r2SCAN+rVV10 with HSE06 band edges predicts that the hexagonal CaIn2P2(0001)/orthorhombic La2TiO5(001) interface has a valence offset (film less substrate) of 2.79 eV and a conduction offset (film less substrate) of -1.16 eV.

r2SCAN+rVV10 predicts that rhombohedral InF3(11-20) with a face-centered cubic Au(111) overlayer, fit 3 has a shortest distance across of 2.32 Å and an interface dipole of -1.51 eV.

r2SCAN+rVV10 gives cubic CuCl(110) with a cubic CdSe(110) overlayer a work of separation of 0.277 J/m², a shortest distance across of 2.32 Å and an interface dipole of -0.491 eV.

DFT (r2SCAN) gives Lu4Mg3O9 (space group R32) a formation energy of -3.3 eV/atom.

r2SCAN+rVV10 with HSE06 band edges predicts that the cubic NiAl(111)/monoclinic Y2SiO5(10-1) contact (remark: this method failed a lab check: a barrier's change between two metals on one substrate) has an electron barrier of 1.89 eV and a hole barrier of 4.67 eV.

r2SCAN+rVV10 predicts that cubic SrTiO3(100) with a tetragonal Ca2ZnN2(001) overlayer has a work of separation of 1.33 J/m², a shortest distance across of 1.97 Å and an interface dipole of -2.93 eV.

r2SCAN+rVV10 predicts that tetragonal ZnGeP2(110) with an α-Al(100) overlayer, fit 2 has a shortest distance across of 2.41 Å and an interface dipole of -0.540 eV.

r2SCAN+rVV10 predicts that the Au(001)/rock salt-structured TiC(110) interface has a spacing of 1.99 Å.